DFT results

Q: What does ωB97X-D3(BJ) give for the transition structure for formation of SiH$_{2}$ClCH$_{3}$ and AlH$_{2}$(CH$_{3}$) via gas-phase ligand exchange of SiHCl(CH$_{3}$)$_{2}$ with AlH$_{3}$ (on the singlet potential energy surface)?
A: The r(Al–C) for the bond being formed is 2.11 angstrom and the Mayer bond order between the bond-forming Al and C atoms is 0.56.